Calculated properties

crystal	symmetry	functional	electron effective mass [electron masses]
ScGaO3	C2/m	PBE	0.43
Al5InGa2N8	Cm	PBEsol	0.24